[r2SCAN meta-GGA] BaYNi10 (Pmmm): net magnetization = 0.36 μB/atom
[r2SCAN meta-GGA] TlAgNpS3 (Cmcm): occupation n_6s per Tl atom = 1.9, centroid of the occupied Tl 6s PDOS (E_VBM = 0) = -4.39 eV, occupation n_6p per Tl atom = 0.9, occupation n_4d per Ag atom = 9.7, centroid of the occupied Ag 4d PDOS (E_VBM = 0) = -3.88 eV, occupation n_6d per Np atom = 2.3
[r2SCAN meta-GGA] Na3Bi(AsO4)(BO3) (P2_1/m): bismuth electric field gradient (Vzz) = -42.0 ×10²¹ V/m², η of the EFG at Bi = 0.25, Bi quadrupolar coupling constant CQ (absolute value) = 429 MHz, highest ν_NQR(Bi) = 71.1 MHz, boron electric field gradient (Vzz) = 3.05 ×10²¹ V/m², η of the EFG at B = 0.44
[r²SCAN+rVV10] Y3AlSe2 (Immm): shortest Y–Se distance = 2.88 Å, shortest Y–Al distance = 2.93 Å
[r²SCAN+rVV10] Cs2ZrBr5Cl (I4mm): average Bader volume of Cs = 37.2 Å³, average Bader volume of Zr = 12.4 Å³, average Bader volume of Br = 37.5 Å³, average Bader volume of Cl = 33.2 Å³
[r2SCAN meta-GGA] Ta4Nb5V (P4/mmm): elastic constant C11 = 245 GPa, elastic constant C12 = 140 GPa, elastic constant C13 = 138 GPa, elastic constant C33 = 253 GPa, elastic constant C44 = 37.3 GPa, elastic constant C66 = 42.7 GPa
[r²SCAN with spin–orbit coupling] Cs4CaPb3F12 (Im-3m): SOC-induced valence-band spin splitting = 0.00 meV, valence-band linear Rashba/Dresselhaus spin-splitting coefficient = 0.00 eV Å, conduction-band spin splitting Δc = 0.00 meV, spin-splitting coefficient αCB = 0.00 eV Å
[r²SCAN+rVV10] Tl2AgNp3S8 (Cm): electron effective mass = 1.80 m₀
[r²SCAN+U] SrCaFeSnO6 (F-43m): average Bader volume of Sr = 15.7 Å³, average Bader volume of Ca = 12.8 Å³, average Bader volume of Fe = 6.5 Å³, average Bader volume of Sn = 9.1 Å³, average Bader volume of O = 13.0 Å³
[r2SCAN meta-GGA] AgAu3ZnGa (P2_1/m): small-sphere absorption in water over the 400–700 nm range = 16 μm²/μm³, small-sphere absorption in water over the 700–1350 nm range = 2.2 μm²/μm³
[r2SCAN meta-GGA] NiRh2Zn3 (P-3m1): small-sphere absorption in water over the 400–700 nm range = 19 μm²/μm³, small-sphere absorption in water over the 700–1350 nm range = 6.4 μm²/μm³
[r2SCAN meta-GGA] Sr3Fe3N5 (P-1): formation energy = -0.65 eV atom⁻¹